Computed values

elementary step CH3C(C)C(C)CH2* + O* → CH2C(C)C(C)CH2* + OH* on Ru(0001) | r2SCAN+rVV10//rev-vdW-DF2 (remark: not checked against measurements) | reaction energy relative to isolated adsorbed species, without coadsorbate interactions: 0.68 eV